{"compound": "a-SiO2 with an OH site density of 4.1 sites/nm²", "system": "reaction O-H* + Ru(tmm)(CO)3 → O-Ru(CO)3(tmm·H)* (Ru(tmm)(CO)3 = tricarbonyl(trimethylenemethane)ruthenium) at a full inhibitor layer of acetic acid (bound by AcOH + OH* → C2H3O2* + H2O; 3.4 per nm²), 1.45 nm² cell, gas at 10 Pa", "method": "transition-state theory on optB88-vdW//r²SCAN+rVV10", "remark": "not checked against measurements; an unconfirmed saddle; one patch of a glass that a learned potential made; the slab has a lower form; with estimated vibrations", "log10 of the rate constant of the reaction from the adsorbed state in s⁻¹ (250 °C)": -3.7}